{"compound": "ordered Ta0.25Nb0.75C", "space_group": "No. 65", "method": "rSCAN", "density of states within about 0.2 eV of the Fermi level [states/eV per atom]": 0.330}